Calculated properties

compound; case; theory; remark; result
OH/NH-terminated β-Si3N4(0001) (6.0 OH/nm², 6.0 NH/nm²); etch step (*N)2(*NH)Si(OH) + HF(g) → (*N)(*NH)SiF(OH) + *NH (HF breaking the Si-N back bond (to *N), with a neighbouring group of the surface as the proton's relay), simulation box with 1.50 nm² in-plane area; r²SCAN+rVV10; "one edge is a state of the slab's back; the surface is metastable, as it has a lower form"; "E_HOMO (slab, before reaction, vs. vacuum) -6.62 eV; LUMO level of the slab before the etch step (E_vac = 0) -2.00 eV"
amorphous SiO2 with 1.4 × 10¹⁴ free OH groups/cm²; etch step (*O)3Si(OH) + HF(g) + HF(g) → (*O)2SiF(OH) + *OH + HF(g) (HF breaking the Si-O back bond, with a second HF as the proton's relay), initial coordination shell of the reacting Si: 4 O at 1.62, 1.63, 1.65 and 1.66 Å, scissile bond 1.66 Å, supercell area 1.45 nm²; r²SCAN+rVV10; "one patch of a glass that a learned potential made; one site of one small amorphous model; the surface is metastable, as it has a lower form"; "E_HOMO (slab, before reaction, vs. vacuum) -8.00 eV; LUMO level of the slab before the etch step (E_vac = 0) -2.22 eV; change Δp in the outward component of the cell's electric dipole moment from the starting surface to the activated complex 0.24 e Å"